Within GW (G0W0 from r2SCAN), zinc-blende beryllium sulphide (F-43m) ((111) in-plane biaxial strain of -0.5%) is found to have a computed band-gap energy of 4.67 eV. When unstrained BeS (F-43m) is measured, the band gap is 5.5 eV.
rhombohedral MgZn4SeTe4 (R3m) (at 2 GPa) was studied in HSE, where its computed band-gap energy equals 1.79 eV.
tetragonal Ti2NiGa (P4/mmm) was studied in PBEsol+SOC, where its computed band-gap energy equals 0.00 eV.
Within HSE, CsK3AuCl3 (Pm-3m) (-3% biaxial strain in the (111) plane) is found to have a computed band-gap energy of 4.48 eV.
cubic LuZrF6 (Fm-3m) was studied in GGA-PBEsol, where its computed band-gap energy equals 0.00 eV.
Within optB86b-vdW, tetragonal WMoN (P4/nmm) is found to have a computed band-gap energy of 0.00 eV.
Within mBEEF, triclinic Zn3HgW2O8 (P1) (+2.4% uniaxial deformation along [001], cell otherwise fixed) is found to have a computed band-gap energy of 1.60 eV.
Ga2AlInAs3Sb (Cm) (-1% biaxial strain in the (100) plane) was studied in HSE, where its computed band-gap energy equals 1.11 eV.